{"formula": "Re3Se4Br", "sg": "P-1", "xc": "HSE06", "theoretical band gap [eV]": 1.59}
{"formula": "KCoH8 (potassium cobalt hydride)", "sg": "I-4m2, no. 119", "xc": "r2SCAN", "density [g/cm³]": 1.80, "cohesive energy [eV/atom]": 2.46}